Simulation summary

* tetragonal Ir3MoRu3Ti [P4mm], in the unit cell of TiMoRu3Ni3: PBEsol DOS near E_F (about ±0.2 eV) 0.696 states/eV per atom
* TiNb2VN4 [Pmm2]: PET-OMAD-S (machine-learned potential) atomic volume 9.6 A^3/atom
* triclinic C6H4ClNO2 [P1], pressurized to 4 GPa: HSE06+D3(BJ) lowest optical-branch frequency at the BZ center (negative for an imaginary mode) 85.64 cm^-1
* trigonal MgSe2Zn [P3m1], -1% [0001] uniaxial strain: PBEsol E(ε) − E(0) 0.667 meV per atom, σ (uniaxial, tension positive) -0.733 GPa
* hexagonal Co4NiPt [P6/mmm], pressurized to 3 GPa: PET-OMat-S (machine-learned potential) atomic volume 11.7 A^3/atom
* monoclinic GeSi3 [P2/m]: r2SCAN calculated E_g^dir 0.819 eV
* Ba3WO6 [R-3]: r2SCAN m_e* 1.02 m0
* NaCaAlH6 [F-43m]: PET-OMAD-S+D3(BJ) (machine-learned potential) bulk modulus B 50 GPa